| Crystal | Case | Method | Remark | Result |
|---|---|---|---|---|
| SiMe3Cl adsorbed on α-cristobalite SiO2(101) with 4.9 Cl per nm² | adsorbed without dissociation, 0.61/nm² | RPBE-D3//r2SCAN+rVV10 | not checked against measurements | adsorption energy (negative if bound) -0.29 eV |
| HI on the (0001) surface of ruthenium precovered with 2.9 CH2CHCH2 species per nm² | periodic surface cell of 1.02 square nanometres | rev-vdW-DF2 | this method missed its lab check on clean surfaces | adsorption energy E_ads (negative = bound) -0.79 eV |
| RuCp2 adsorbed on Al-terminated RuAl(100) | - | RPBE//rev-vdW-DF2 | the same calculation in rev-vdW-DF2 missed its lab check | adsorption energy E_ads (negative = bound) 0.17 eV |
| EtSH adsorbed on GaAs(100)-(2×2), ending in As dimers with one H each | adsorbed without dissociation, 0.78/nm² | HSE06-D3//r2SCAN+rVV10 | not checked against measurements | adsorption energy (negative if bound) -0.57 eV |